Q: What does r2SCAN give for Al3Ni2Y5 (space group Cmcm, no. 63)?
A: The states at the Fermi level is 0.74 per eV per atom.

Task: estimate the r2SCAN result for Au3Ga7La (space group R-3c, no. 167).
Answer: states at the Fermi level 0.20 per eV per atom

Task: estimate the r2SCAN result for Mn2Sc2Zn15 (space group R-3m, no. 166).
Answer: states at the Fermi level 0.36 per eV per atom

Task: estimate the r2SCAN result for L12 Ni3Pd.
Answer: states at the Fermi level 1.24 per eV per atom